{"compound": "rhombohedral scandium osmium boride (Sc2OsB)", "space_group": "R-3m", "method": "r2SCAN meta-GGA", "formation energy per atom [eV atom⁻¹]": 0.03}
{"compound": "cubic lanthanum chromium oxide (La2CrO6)", "space_group": "Fm-3m", "method": "DFT (PBE)", "magnetic moment [Bohr magnetons per atom]": 0.00}